{"compound": "hexagonal NaBaP", "space_group": "P-62m, no. 189", "method": "r2SCAN+rVV10", "heat of formation [eV atom⁻¹]": -1.0}